Computed values

B1 Ga1 P2 (R3m) (under biaxial strain of +2% in the (0001) plane) was studied in PBE, where its energy relative to the unstrained cell equals 8.799 meV/atom and its mean in-plane stress, positive in tension equals 4.264 GPa.

Within PBEsol, InB2N3 (Cmc21) (+1.5% biaxial strain in the (100) plane) is found to have an energy relative to the unstrained cell of 8.047 meV/atom and a mean in-plane stress, positive in tension of 10.12 GPa.

Within SevenNet-0 (machine-learned potential), Co2 Fe1 (C2/m) (under biaxial strain of +1.5% in the (001) plane) is found to have an energy relative to the unstrained cell of 0.682 meV/atom and a mean in-plane stress, positive in tension of 0.292 GPa.

Within PBE, a 2D form of ordered Hf0.5Zr0.5S2 (both in-plane lattice constants changed by +1.5%) is found to have an energy relative to the unstrained cell of 4.420 meV/atom and a mean in-plane stress, positive in tension of 1.304 N/m.

Within PET-MAD-S 1.6 (machine-learned potential), CdZnO2 (Cm) (+2% biaxial strain in the (001) plane) is found to have an energy relative to the unstrained cell of 2.063 meV/atom and a mean in-plane stress, positive in tension of 1.157 GPa.

Within PBEsol, Ge4 Pb1 Si2 Sn1 (I-4) (under biaxial strain of +2% in the (001) plane) is found to have an energy relative to the unstrained cell of 5.719 meV/atom and a mean in-plane stress, positive in tension of 1.842 GPa.

Within PET-OMAD-S (machine-learned potential), Hg2 O7 Pt2 (Fd-3m) (-1% uniaxial deformation along [001]) is found to have an energy relative to the unstrained cell of 0.722 meV/atom and a uniaxial stress, positive in tension of -1.932 GPa.

Within r²SCAN, Al3InAs4 (P-43m) (-1% uniaxial strain along [110]) is found to have an energy relative to the unstrained cell of 0.808 meV/atom and a uniaxial stress, positive in tension of -1.082 GPa.

Within PBE, rutile TiO2 (P42/mnm) (-0.75% biaxial strain in the (001) plane) is found to have an energy relative to the unstrained cell of 1.448 meV/atom and a mean in-plane stress, positive in tension of -2.590 GPa.

Within r2SCAN+D3(BJ), mercurous bromide (I4/mmm) (uniaxially strained by +1.6% along [100], zero transverse strain) is found to have an energy relative to the unstrained cell of 0.383 meV/atom and a uniaxial stress, positive in tension of 0.304 GPa.

A 2D form of As1 Cl1 Ta1 (+3.2% uniaxial strain along the shortest lattice vector, other dimensions fixed) was studied in PET-MAD-S 1.6 (machine-learned potential), where its energy relative to the unstrained cell equals 5.206 meV/atom and its uniaxial stress, positive in tension equals 1.539 N/m.

Within PET-OMAD-S (machine-learned potential), Au1 Ir1 La2 Si2 (Imm2) (+3% uniaxial deformation along [100]) is found to have an energy relative to the unstrained cell of 4.176 meV/atom and a uniaxial stress, positive in tension of 2.087 GPa.

Within RPBE+D3, a 2D form of Bi1 Sb1 Se1 Te2 (uniaxially strained in-plane by +1.6%, normal to a shortest lattice vector) is found to have an energy relative to the unstrained cell of 1.436 meV/atom and a uniaxial stress, positive in tension of 0.986 N/m.

Within SevenNet-0 (machine-learned potential), Al1 Ni4 Y1 (P-6m2) (under biaxial strain of +2% in the (10-10) plane, other dimensions fixed) is found to have an energy relative to the unstrained cell of 10.88 meV/atom and a mean in-plane stress, positive in tension of 5.870 GPa.

Ni1 Zr2 (I4/mcm) (under biaxial strain of +2.4% in the (001) plane, other dimensions fixed) was studied in EAM (force field), where its energy relative to the unstrained cell equals 15.95 meV/atom and its mean in-plane stress, positive in tension equals 5.616 GPa.

ordered Mg0.25Zn0.75S (P3m1) (under biaxial strain of +1.5% in the (0001) plane) was studied in r2SCAN+D3(BJ), where its energy relative to the unstrained cell equals 4.051 meV/atom and its mean in-plane stress, positive in tension equals 2.123 GPa.

Within PET-OMat-S+D3(BJ) (machine-learned potential), magnesium orthosilicate (P-3m1) (under biaxial strain of +3% in the (10-10) plane, other dimensions fixed) is found to have an energy relative to the unstrained cell of 17.86 meV/atom and a mean in-plane stress, positive in tension of 8.454 GPa.

N6 Nb3 Ti2 V1 (Cm) (under biaxial strain of -3% in the (001) plane, other dimensions fixed) was studied in PET-OMat-S (machine-learned potential), where its energy relative to the unstrained cell equals 41.69 meV/atom and its mean in-plane stress, positive in tension equals -23.53 GPa.

WMoAl10 (P312) (+1% uniaxial strain along [1-100], other dimensions held) was studied in EAM (force field), where its energy relative to the unstrained cell equals 0.542 meV/atom and its uniaxial stress, positive in tension equals 0.983 GPa.

Within PBEsol, chalcopyrite ZnSnP2 (I-42d) (+1.5% uniaxial strain along [001]) is found to have an energy relative to the unstrained cell of 1.128 meV/atom and a uniaxial stress, positive in tension of 1.137 GPa.

Within PBE, La3YO6 (P3m1) (-3% uniaxial strain along [1-100]) is found to have an energy relative to the unstrained cell of 2.667 meV/atom and a uniaxial stress, positive in tension of -2.003 GPa.

Within PET-MAD-S 1.6 (machine-learned potential), TaNbAsP (Imm2) (-1.6% biaxial strain in the (100) plane) is found to have an energy relative to the unstrained cell of 7.893 meV/atom and a mean in-plane stress, positive in tension of -4.771 GPa.

Within PET-OMat-S (machine-learned potential), Co3 Ga3 Mn1 Pb1 (R3) (under biaxial strain of -2% in the (0001) plane) (remark: doubtful: it relaxed to a cell whose proportions differ from the given one's by over 8%) is found to have an energy relative to the unstrained cell of 3.231 meV/atom and a mean in-plane stress, positive in tension of -1.168 GPa.

2H-aluminum nitride (+1.2% uniaxial deformation along [11-20]) was studied in WC, where its energy relative to the unstrained cell equals 1.458 meV/atom and its uniaxial stress, positive in tension equals 3.645 GPa.

Within LDA, Pd1 Pt1 S2 Se2 (P21) (+1.5% uniaxial deformation along [100]) (remark: doubtful: it relaxed to a cell whose proportions differ from the given one's by over 8%) is found to have an energy relative to the unstrained cell of 1.301 meV/atom and a uniaxial stress, positive in tension of 1.468 GPa.

ScGaN2 (P4/mmm) (-0.8% uniaxial strain along [100]) was studied in LDA, where its energy relative to the unstrained cell equals 0.813 meV/atom and its uniaxial stress, positive in tension equals -3.199 GPa.

Within PBEsol, Ba2 O9 Sr1 Ti3 (Amm2) (under biaxial strain of +2.4% in the (001) plane, other dimensions fixed) is found to have an energy relative to the unstrained cell of 15.85 meV/atom and a mean in-plane stress, positive in tension of 8.105 GPa.

Ag1 Cs2 S4 Ta1 (Fddd) (uniaxially strained by +3% along [001], zero transverse strain) was studied in MACE-MPA-0 (machine-learned potential), where its energy relative to the unstrained cell equals 2.269 meV/atom and its uniaxial stress, positive in tension equals 0.682 GPa.

Co1 Mn3 Ni8 (P4/mmm) (+1.12% shear, axes [001] and [100]) was studied in SevenNet-l3i5 (machine-learned potential), where its energy relative to the unstrained cell equals 0.480 meV/atom and its shear stress equals 1.223 GPa.

ordered InGa0.5Al0.5O3 (R3) (under biaxial strain of +2% in the (11-20) plane) was studied in SevenNet-l3i5 (machine-learned potential), where its energy relative to the unstrained cell equals 7.851 meV/atom and its mean in-plane stress, positive in tension equals 5.460 GPa.

Within PET-MAD-S 1.6 (machine-learned potential), Cd6Hg2MgZnTe10 (Pm) (+2% biaxial strain in the (001) plane) is found to have an energy relative to the unstrained cell of 5.608 meV/atom and a mean in-plane stress, positive in tension of 1.294 GPa.

Within PET-MAD-S 1.6+D3(BJ) (machine-learned potential), Ga3AlSb4 (Pmm2) (-0.75% uniaxial strain along [010]) is found to have an energy relative to the unstrained cell of 0.372 meV/atom and a uniaxial stress, positive in tension of -0.559 GPa.